First-principles data

- Y$_{5}$PTe$_{5}$ in C2/m, no. 12: r²SCAN+rVV10 (remark: metallic, and in good metals electrons carry most of the heat) ratio of bulk to shear moduli (K/G) 1.58, longitudinal elastic wave velocity (v$_{l}$) 4.33 km s⁻¹, v$_{t}$ 2.53 km s⁻¹, mean acoustic wave velocity 2.81 km s⁻¹, T$_{Debye}$ 270 K, minimum lattice contribution to the thermal conductivity 0.54 W m⁻¹ K⁻¹
- AuIn$_{2}$Ga in R3m, no. 160: DFT (r2SCAN) (remark: metallic, and in good metals electrons carry most of the heat) ratio of bulk to shear moduli (K/G) 5.93, longitudinal elastic wave velocity (v$_{l}$) 2.81 km s⁻¹, v$_{t}$ 1.04 km s⁻¹, mean acoustic wave velocity 1.18 km s⁻¹, T$_{Debye}$ 123 K, minimum lattice contribution to the thermal conductivity 0.33 W m⁻¹ K⁻¹
- Ni2P3O10 in P21/m: r²SCAN+U ratio of bulk to shear moduli (K/G) 1.88, longitudinal elastic wave velocity (v$_{l}$) 6.95 km s⁻¹, v$_{t}$ 3.87 km s⁻¹, mean acoustic wave velocity 4.31 km s⁻¹, T$_{Debye}$ 572 K, minimum lattice contribution to the thermal conductivity 1.6 W m⁻¹ K⁻¹
- Pd$_{3}$Pt$_{4}$Zn in C2/m, no. 12: DFT (r2SCAN) (remark: metallic, and in good metals electrons carry most of the heat) ratio of bulk to shear moduli (K/G) 3.72, longitudinal elastic wave velocity (v$_{l}$) 4.30 km s⁻¹, v$_{t}$ 1.91 km s⁻¹, mean acoustic wave velocity 2.16 km s⁻¹, T$_{Debye}$ 261 K, minimum lattice contribution to the thermal conductivity 0.75 W m⁻¹ K⁻¹
- Y$_{2}$Se in Cmcm, no. 63: r²SCAN+rVV10 (remark: metallic, and in good metals electrons carry most of the heat) ratio of bulk to shear moduli (K/G) 1.62, longitudinal elastic wave velocity (v$_{l}$) 4.73 km s⁻¹, v$_{t}$ 2.75 km s⁻¹, mean acoustic wave velocity 3.05 km s⁻¹, T$_{Debye}$ 301 K, minimum lattice contribution to the thermal conductivity 0.62 W m⁻¹ K⁻¹
- Al$_{2}$O$_{3}$ in R-3, no. 148: DFT (r2SCAN) ratio of bulk to shear moduli (K/G) 1.49, longitudinal elastic wave velocity (v$_{l}$) 10.2 km s⁻¹, v$_{t}$ 6.09 km s⁻¹, mean acoustic wave velocity 6.74 km s⁻¹, T$_{Debye}$ 968 K, minimum lattice contribution to the thermal conductivity 2.9 W m⁻¹ K⁻¹; vs observed: Al2O3 (phase not stated): transverse speed of sound 6.373 km/s (polycrystal, 298 K, sintered, density 3.972 g/cm3, ultrasonic interferometry), Debye temperature 980 K; Al2O3 (sapphire, R-3c): longitudinal speed of sound 11000 m/s (single crystal)
- Ag4SnBi in F-43m: DFT (r2SCAN) (remark: metallic, and in good metals electrons carry most of the heat) ratio of bulk to shear moduli (K/G) 4.18, longitudinal elastic wave velocity (v$_{l}$) 3.21 km s⁻¹, v$_{t}$ 1.37 km s⁻¹, mean acoustic wave velocity 1.55 km s⁻¹, T$_{Debye}$ 166 K, minimum lattice contribution to the thermal conductivity 0.43 W m⁻¹ K⁻¹
- SrMgV(PO$_{4}$)$_{2}$ in P-1, no. 2: r²SCAN+U ratio of bulk to shear moduli (K/G) 1.94, longitudinal elastic wave velocity (v$_{l}$) 6.06 km s⁻¹, v$_{t}$ 3.35 km s⁻¹, mean acoustic wave velocity 3.73 km s⁻¹, T$_{Debye}$ 485 K, minimum lattice contribution to the thermal conductivity 1.4 W m⁻¹ K⁻¹
- Cu$_{4}$Au$_{3}$Zn$_{2}$ in P-1, no. 2: DFT (r2SCAN) (remark: metallic, and in good metals electrons carry most of the heat) ratio of bulk to shear moduli (K/G) 4.69, longitudinal elastic wave velocity (v$_{l}$) 3.84 km s⁻¹, v$_{t}$ 1.56 km s⁻¹, mean acoustic wave velocity 1.77 km s⁻¹, T$_{Debye}$ 218 K, minimum lattice contribution to the thermal conductivity 0.67 W m⁻¹ K⁻¹
- Ti$_{2}$Fe$_{3}$Ga in P6$_{3}$/mmc, no. 194: DFT (r2SCAN) (remark: metallic, and in good metals electrons carry most of the heat) ratio of bulk to shear moduli (K/G) 1.66, longitudinal elastic wave velocity (v$_{l}$) 6.10 km s⁻¹, v$_{t}$ 3.52 km s⁻¹, mean acoustic wave velocity 3.91 km s⁻¹, T$_{Debye}$ 489 K, minimum lattice contribution to the thermal conductivity 1.3 W m⁻¹ K⁻¹
- BaGa$_{2}$Si$_{2}$O$_{8}$ in C2/c, no. 15: DFT (r2SCAN) ratio of bulk to shear moduli (K/G) 2.53, longitudinal elastic wave velocity (v$_{l}$) 5.64 km s⁻¹, v$_{t}$ 2.87 km s⁻¹, mean acoustic wave velocity 3.22 km s⁻¹, T$_{Debye}$ 390 K, minimum lattice contribution to the thermal conductivity 1.1 W m⁻¹ K⁻¹
- CuMg$_{2}$GeSe$_{4}$ in I-42m, no. 121: r²SCAN+rVV10 (remark: metallic, and in good metals electrons carry most of the heat) ratio of bulk to shear moduli (K/G) 7.44, longitudinal elastic wave velocity (v$_{l}$) 3.89 km s⁻¹, v$_{t}$ 1.31 km s⁻¹, mean acoustic wave velocity 1.49 km s⁻¹, T$_{Debye}$ 152 K, minimum lattice contribution to the thermal conductivity 0.43 W m⁻¹ K⁻¹
- CsPrS$_{2}$ in R-3m, no. 166: r²SCAN+rVV10 ratio of bulk to shear moduli (K/G) 1.73, longitudinal elastic wave velocity (v$_{l}$) 4.14 km s⁻¹, v$_{t}$ 2.36 km s⁻¹, mean acoustic wave velocity 2.63 km s⁻¹, T$_{Debye}$ 248 K, minimum lattice contribution to the thermal conductivity 0.50 W m⁻¹ K⁻¹
- Ni$_{2}$MnSbO$_{6}$ in P1, no. 1: r²SCAN+U ratio of bulk to shear moduli (K/G) 2.17, longitudinal elastic wave velocity (v$_{l}$) 7.02 km s⁻¹, v$_{t}$ 3.75 km s⁻¹, mean acoustic wave velocity 4.19 km s⁻¹, T$_{Debye}$ 570 K, minimum lattice contribution to the thermal conductivity 1.7 W m⁻¹ K⁻¹
- Ba$_{2}$GeSbAs in P2$_{1}$/m, no. 11: r²SCAN+rVV10 ratio of bulk to shear moduli (K/G) 3.51, longitudinal elastic wave velocity (v$_{l}$) 2.68 km s⁻¹, v$_{t}$ 1.22 km s⁻¹, mean acoustic wave velocity 1.37 km s⁻¹, T$_{Debye}$ 124 K, minimum lattice contribution to the thermal conductivity 0.26 W m⁻¹ K⁻¹
- Hg$_{3}$CdSe$_{4}$ in I-42m, no. 121: r²SCAN+rVV10 ratio of bulk to shear moduli (K/G) 4.00, longitudinal elastic wave velocity (v$_{l}$) 3.03 km s⁻¹, v$_{t}$ 1.31 km s⁻¹, mean acoustic wave velocity 1.48 km s⁻¹, T$_{Debye}$ 144 K, minimum lattice contribution to the thermal conductivity 0.33 W m⁻¹ K⁻¹
- α-SrSiO$_{3}$: DFT (r2SCAN) ratio of bulk to shear moduli (K/G) 1.80, longitudinal elastic wave velocity (v$_{l}$) 6.18 km s⁻¹, v$_{t}$ 3.49 km s⁻¹, mean acoustic wave velocity 3.89 km s⁻¹, T$_{Debye}$ 470 K, minimum lattice contribution to the thermal conductivity 1.2 W m⁻¹ K⁻¹
- Ni$_{2}$PtS$_{6}$ in C2/m, no. 12: r²SCAN+rVV10 ratio of bulk to shear moduli (K/G) 1.91, longitudinal elastic wave velocity (v$_{l}$) 3.98 km s⁻¹, v$_{t}$ 2.21 km s⁻¹, mean acoustic wave velocity 2.46 km s⁻¹, T$_{Debye}$ 279 K, minimum lattice contribution to the thermal conductivity 0.68 W m⁻¹ K⁻¹
- Pd$_{4}$CuGa in Cmmm, no. 65: DFT (r2SCAN) (remark: metallic, and in good metals electrons carry most of the heat) ratio of bulk to shear moduli (K/G) 3.08, longitudinal elastic wave velocity (v$_{l}$) 4.78 km s⁻¹, v$_{t}$ 2.28 km s⁻¹, mean acoustic wave velocity 2.56 km s⁻¹, T$_{Debye}$ 315 K, minimum lattice contribution to the thermal conductivity 0.89 W m⁻¹ K⁻¹
- FeRh$_{3}$Ga$_{4}$ in P4/mmm, no. 123: DFT (r2SCAN) (remark: metallic, and in good metals electrons carry most of the heat) ratio of bulk to shear moduli (K/G) 2.33, longitudinal elastic wave velocity (v$_{l}$) 5.28 km s⁻¹, v$_{t}$ 2.76 km s⁻¹, mean acoustic wave velocity 3.09 km s⁻¹, T$_{Debye}$ 387 K, minimum lattice contribution to the thermal conductivity 1.1 W m⁻¹ K⁻¹
- olivine-type CaMnSiO$_{4}$: r²SCAN+U ratio of bulk to shear moduli (K/G) 2.19, longitudinal elastic wave velocity (v$_{l}$) 7.14 km s⁻¹, v$_{t}$ 3.80 km s⁻¹, mean acoustic wave velocity 4.24 km s⁻¹, T$_{Debye}$ 540 K, minimum lattice contribution to the thermal conductivity 1.5 W m⁻¹ K⁻¹
- MgPd4Pt2 in C2/m: DFT (r2SCAN) (remark: metallic, and in good metals electrons carry most of the heat) ratio of bulk to shear moduli (K/G) 2.89, longitudinal elastic wave velocity (v$_{l}$) 4.50 km s⁻¹, v$_{t}$ 2.19 km s⁻¹, mean acoustic wave velocity 2.46 km s⁻¹, T$_{Debye}$ 296 K, minimum lattice contribution to the thermal conductivity 0.81 W m⁻¹ K⁻¹
- TiPd6Sb in P4/mmm: DFT (r2SCAN) (remark: metallic, and in good metals electrons carry most of the heat) ratio of bulk to shear moduli (K/G) 2.72, longitudinal elastic wave velocity (v$_{l}$) 4.94 km s⁻¹, v$_{t}$ 2.45 km s⁻¹, mean acoustic wave velocity 2.75 km s⁻¹, T$_{Debye}$ 329 K, minimum lattice contribution to the thermal conductivity 0.88 W m⁻¹ K⁻¹
- CuMo$_{2}$SbO$_{8}$ in C2/c, no. 15: DFT (r2SCAN) ratio of bulk to shear moduli (K/G) 1.83, longitudinal elastic wave velocity (v$_{l}$) 4.75 km s⁻¹, v$_{t}$ 2.67 km s⁻¹, mean acoustic wave velocity 2.97 km s⁻¹, T$_{Debye}$ 384 K, minimum lattice contribution to the thermal conductivity 1.1 W m⁻¹ K⁻¹